Calculated properties

Within PBEsol, a neutral Ti vacancy in BaTiO3 in Pm (30-atom cell) is found to have a net spin magnetic moment per cell of 3.998 μB and a largest local magnetic moment (spin contribution) of 0.377 μB.
Within PBE, the orthorhombic ZnGeN2 (100) surface (film thickness 5.5 Å) is found to have a mean nearest-neighbour distance of 1.818 angstrom, a film thickness t from the outermost nuclear positions of 3.915 angstrom and a minimum nearest-neighbour distance of 1.777 angstrom.